amorphous-phase Ga<sub>2</sub>O<sub>3</sub>, O atom (bonded to 4 Ga; 3.50 Å from the defect) at an O vacancy (charge +2; the missing O was bonded to 3 Ga; nearest metals Ga at 2.4 Å, Ga at 2.5 Å, Ga at 2.7 Å, Ga at 3.1 Å and Ga at 3.7 Å) by DFT-r2SCAN (remark: not checked against measurements; a learned potential made the glass; includes a lasting rearrangement of the glass; without the cell's charged background, about 0.2 eV higher per unit of positive charge; with the core hole its sign may differ) -> initial-state contribution to the O 1s binding energy shift from the average over O atoms in the defect-free film 0.71 eV, initial-state ΔBE(O 1s) vs. the same atom without the defect 0.32 eV
non-crystalline In–Ga–Zn oxide with [In]:[Ga]:[Zn] = 2:1:2, In atom (bonded to 4 O; 3.79 Å from the defect) at interstitial H (charge -1; as H on metal; nearest metals Zn at 1.6 Å, In at 2.1 Å, In at 2.6 Å, In at 3.0 Å and In at 3.4 Å) by DFT-r2SCAN (remark: not checked against measurements; a learned potential made the glass; usually not the lowest form at this charge; without the cell's charged background, about 0.2 eV higher per unit of positive charge; with the core hole its sign may differ) -> initial-state contribution to the In 1s binding energy shift from the average over In atoms in the defect-free film -0.03 eV, initial-state ΔBE(In 1s) vs. the same atom without the defect -0.04 eV
α-alumina, N–Zr complex (N<sub>O</sub>–Zr<sub>Al</sub>), charge 0, atom: N with 3 Al at 1.84 to 1.94 Å and 1 Zr at 1.91 Å, part of the defect by HSE06 ΔSCF on r2SCAN geometries (remark: such values missed their lab check) -> N 1s core-level shift with respect to N_O in the -1 charge state 0.94 eV
bimolecular oxidative-addition reaction between Rh(CH<sub>2</sub>CHCH<sub>2</sub>)(CO)<sub>2</sub>(g) and N<sub>2</sub>H<sub>4</sub>(g) producing Rh(CH<sub>2</sub>CHCH<sub>2</sub>)(NH<sub>2</sub>)<sub>2</sub>(CO)<sub>2</sub>(g) by PW6B95-D3(BJ)//ωB97X-D3(BJ) (remark: the same calculation in ωB97M-V missed its lab check on activation energies; spin-contaminated) -> Δ‡H at 298 K (singlet PES, referenced to separated reactants) 194.2 kJ/mol
CoCl<sub>2</sub>(10-14) + 1 CoCl<sub>2</sub> unit, reaction Co* + 2 Cl* + HBr(g) → CoClBr(g) + HCl(g) at the added Co atom (originally bonded to 4 Cl), cell area 1.49 nm² by RPBE//r2SCAN+rVV10 (remark: r2SCAN+rVV10 missed its lab check on which materials etch; its electronic state is in doubt) -> total reaction energy per atom removed 0.20 eV
molybdenum (Mo) (Im-3m), ordered alloy with phosphorus at a site fraction x = 1/16 on the molybdenum sublattice, Mo<sub>15</sub>P cell in Pm-3m, no net charge, uniaxial-stress tension in [100], other stress components zero by DFT-PBEsol -> true tensile stress σ at ε = 12.5% 23.9 GPa, true tensile stress σ at ε = 13.8% 23.6 GPa, true tensile stress σ at ε = 15% 22.5 GPa
non-crystalline In–Ga–Zn oxide with [In]:[Ga]:[Zn] = 2:1:3, O atom (bonded to 1 In, 1 Ga and 1 Zn; 3.81 Å from the defect) at an O vacancy (charge 0; the missing O was bonded to 3 In and 1 Zn; nearest metals Zn at 1.9 Å, In at 1.9 Å, In at 2.1 Å, In at 2.3 Å and Ga at 3.3 Å) by HSE06 on r2SCAN geometries (remark: such values missed their lab check; a learned potential made the glass) -> oxygen-17 quadrupolar coupling C_Q 5.26 MHz
pristine NiO(100) surface, reaction NiCl2(PMe3)2* + 2 H* (on O) → Ni vacancy holding 2 H + NiCl2(PMe3)2(g) at a top Ni atom (originally bonded to 5 O), cell area 1.38 nm² by rev-vdW-DF2//r2SCAN+rVV10 (remark: not checked against measurements; another spin state is close in energy) -> energy to desorb the etch product 1.54 eV
Pbcn HfO<sub>2</sub> (011) slab in vacuum (3 cation layers), indices in the a, b, c = 4.9, 5.7, 5.2 Å setting, adsorbate-free by r2SCAN+rVV10 (remark: not checked against measurements; it may have no barrier to the lower form; only metastable) -> average bond length in cation layer 1 from the surface with the higher vacuum level 1.994 Å, average bond length in cation layer 2 from the surface with the higher vacuum level 2.067 Å, average bond length in cation layer 3 from the surface with the higher vacuum level 1.994 Å
H<sub>2</sub>O<sub>2</sub>(aq) oxidation of the Si–C bond of the SiC or SiCO cluster model Si(OH)<sub>2</sub>F–CH<sub>2</sub>SiH<sub>3</sub>, explicit solvation by 3 extra waters, 1 molar etchant, oxidation in more than one elementary step by ωB97M-V/SMD//B3LYP-D4 (remark: this method missed its lab check; probably too high, as this functional overestimates saddles with a long O-O bond) -> E<sub>el</sub>(TS2) − E<sub>el</sub>(separated reactants) for C-O bond formation, Si-C and O-O bond cleavage and H transfer 84.4 kJ/mol
bare Ge(100), with buckled dimers (p(2×2)), C atom (in C2H6N; bonded to 3 H and N; one of 2 alike) of reacted Sn(NMe2)4 (split into C6H18N3Sn (on Ge) and C2H6N (on Ge)), coverage 0.78 per nm² by r2SCAN on r2SCAN+rVV10 geometries (remark: other products may be lower) -> Bader charge on C in the ground state 0.29 e, q<sub>Bader</sub>(C) with the core hole (hole charge included) -0.77 e, core-hole-induced increase in the adsorbate's Bader electron count (overestimates CT) 0.22, initial-state C 1s CLS range over like atoms (max − min) 0.22 eV
α-cristobalite SiO2(101) with 4.9 single silanols per nm², band of the bend of OH bonded to Hf and Si (one mode per cell) at the reacting site after the step B-O-H* + HfCl4 → B-O-HfCl3* + HCl (earlier: BCl3 binds at O-H and loses Cl as HCl, then H2O replaces the grafted group's Cl with OH, releasing HCl (twice)), 1.6 nm² cell by DFT-PBEsol (remark: such values missed their lab check in r2SCAN+rVV10; the product may have lower forms) -> ω<sub>harm</sub> 978 cm-1
aqueous [Ga(C6H15NO3)(H2O)5]³⁺, octahedral, singlet, ligand bound by 1 alcohol O, protonated at alcohol O ×2 and amine N; ligand, in any protonation state: triethanolamine by ωB97M-V/SMD//B3LYP-D4 with 12 explicit outer waters -> intrinsic atomic orbital charge summed over the explicit outer waters 0.59 e
TiSi (Pnma), randomly placed Si vacancies, 3.1 per 100 lattice sites, or 6% of the Si sites, begun with parallel moments, atoms at rest, averaged over directions by r2SCAN + Kubo-Greenwood on PBEsol geometries (remark: may be somewhat high, as the method gives the perfect crystal a resistivity too; the host has few or slow carriers, so it may be off severalfold; this functional tends to overestimate metals' moments; relaxed without spin) -> residual resistivity ρ_↑ of the spin channel parallel to the initial magnetic moments 250 μΩ-cm, ρ<sub>0</sub>↓ (↓ = spin antiparallel to the starting moments) 290 μΩ-cm
transfer of the cyclo[C(CH<sub>2</sub>)CHCHCHCH] ligand from Rh(cyclo[C(CH<sub>2</sub>)CHCHCHCH])(chd)* to the Rh(100) surface, leaving Rh(chd)*, chd: 1,3-cyclohexadiene by harmonic transition-state theory on RPBE//rev-vdW-DF2 (remark: an adsorbate's ring lies on the surface, and has nearly left its metal) -> log10 of the forward rate coefficient in s⁻¹ at 200 °C 10.4, log10 of the forward rate coefficient in s⁻¹ at 300 °C 10.7, log10 of the forward rate coefficient in s⁻¹ at 400 °C 11.0
hexagonal lanthanum oxide, F–Ge complex (F<sub>O</sub>–Ge<sub>La</sub>), charge +1, spin 1/2, on the O site with 6 La at a mean 2.73 Å, about Cs symmetry, nucleus: F with 5 La at 2.54 to 2.91 Å, part of the defect, 3.3 Å from the atom with the most spin by DFT-HSE06 (remark: this charge is never the stable one) -> local spin population from Voronoi analysis 0.016 electrons, p contribution to the site's PAW-sphere spin magnetisation 0.002 electrons
isolated Pt_ad on W(110) (biaxial tension, ε = 3%) by RPBE (remark: not checked against measurements) -> hopping barrier along the easiest diffusion direction 0.504 eV
HfZrO4 (Pc), C on O's site next to Y on Zr's site, polar orthorhombic phase, Hf and Zr in alternate (001) planes, charge +2, spin 1/2, on the O site with 2 Hf and 2 Zr at a mean 2.19 Å, about C1 symmetry, nucleus: C with 2 O at 1.38 to 1.39 Å, 1 Hf at 2.26 Å and 2 Zr at 2.34 to 2.75 Å, part of the defect and with the most spin by r2SCAN on HSE06 geometries (remark: in a test radical the isotropic part was over 25% off the all-electron value) -> isotropic HFCC for ¹³C 126 MHz, dipolar ¹³C hyperfine coupling constant T (A∥ = a<sub>iso</sub> + 2T) 65.6 MHz
reaction Cu(cod)* → Cu(cyclo[CCH2CH2CHCHCH2CH2CH])* + H* on Al/Cu-terminated θ-CuAl2(101), cod: 1,5-cyclooctadiene by harmonic transition-state theory on r2SCAN+rVV10//rev-vdW-DF2 (remark: the same calculation in rev-vdW-DF2 missed its lab check on barriers) -> log10 of the forward rate coefficient in s⁻¹ at 200 °C 2.9, log10 of the forward rate coefficient in s⁻¹ at 300 °C 4.6, log10 of the forward rate coefficient in s⁻¹ at 400 °C 5.8, log10 of the backward rate constant in site⁻¹ s⁻¹ at 300 °C and unit coverages 2.9
boron adatom on palladium (100) by r2SCAN+rVV10 (remark: not checked against measurements; the slab's magnetism may be an artefact) -> adatom adsorption energy, E<sub>ads</sub> = E(slab+atom) − E(slab) − E(atom) -7.902 eV
gaseous Si(OMe)3(OAc), name: (acetato)trimethoxysilane by G0W0@ωB97X-D3(BJ)//ωB97X-D3(BJ) -> electron binding energy of occupied level 7, numbered downward from the highest with degenerate levels taken together 13.4 eV, electron binding energy of occupied level 8, numbered downward from the highest with degenerate levels taken together 14.0 eV, electron binding energy of occupied level 9, numbered downward from the highest with degenerate levels taken together 14.7 eV, electron binding energy of occupied level 10, numbered downward from the highest with degenerate levels taken together 15.2 eV, electron binding energy of occupied level 11, numbered downward from the highest with degenerate levels taken together 15.6 eV, electron binding energy of occupied level 12, numbered downward from the highest with degenerate levels taken together 15.8 eV
c-silicon, Au–C complex (Au<sub>Si</sub>–C<sub>i</sub>), μ<sub>tot</sub>(q = 0) = 1 μB, μ<sub>tot</sub>(q = -1) = 0 μB by DD-r2SCAN (remark: the spin is unsure; the same atoms are lower as another defect; may be a broken-symmetry spin state; such barriers missed their lab check, and real ones can be far lower) -> Marcus barrier for electron capture in charge state 0 0.77 eV
free-standing HfO<sub>2</sub> slab (parent phase: polar orthorhombic Pca21, orientation: (100), cation layers: 6), polar axis along c, 1×2 supercell, clean surfaces, 2 Dy substituting for Hf in the outermost cation layer, 1 O vacancy, both per 51 Å² supercell by r2SCAN+rVV10 (remark: this method missed its lab check; the doped film is only metastable; the doped film is only metastable with the dopants in the middle; includes a rearrangement of a face with the dopants in the middle) -> Dy dopant segregation energy referenced to the mid-film position, negative for favorable segregation -0.638 eV per Dy
zirconium disilicide (ZrSi<sub>2</sub>) (Cmcm), diffusion of interstitial Ar, at the energy minimum Ar displaces one Si atom and sits on its lattice site by PBEsol on rescaled r2SCAN geometries (remark: not checked against measurements; the small cell strains the saddle, raising its energy; reaching this path from the most stable site may cost more) -> activation barrier for 3D migration neglecting zero-point vibrational energy 3.74 eV, energy barrier to diffusion in 3D with zero-point vibrational energy from r2SCAN 3.73 eV